Formula, Space group, Functional, Result
chalcopyrite cadmium tin phosphide, -, HSE, lattice thermal conductivity in its best direction at 300 K by the Boltzmann equation in HSE06 20.26 W/(m K)
ditellurium pentoxide, #4, DD-r2SCANH with spin-orbit coupling, excess of the least direct gap over the band gap by DD-r2SCANH 0.25 eV
copper ruthenium oxide CuRuO4, #30, HSE, magnetic moment 0.00 μB per atom
Ba3P2S8, P-3m1, "Meep, on r2SCAN with the gap of HSE06", wire-grid extinction ratio at 193 nm 39.8 dB; wire-grid transmittance at 193 nm 19 %
copper beryllium gallium selenide CuBeGaSe3, #8, HSE, calculated band gap 1.79 eV
intermetallic MgPd2In, #225, r²SCAN, volume 16.6 Å³ per atom
copper indium oxide Cu3InO6, #65, r²SCAN, density 6.43 g/cm³; energy above competing phases 40 meV/atom; cohesive energy 4.00 eV/atom
Sr2CeO4, Pbam, BSE on r2SCAN, linear dichroism of the O K edge 1.99 Mb; depth of the O K edge's first peak under the conduction band by the Bethe-Salpeter equation 1.3 eV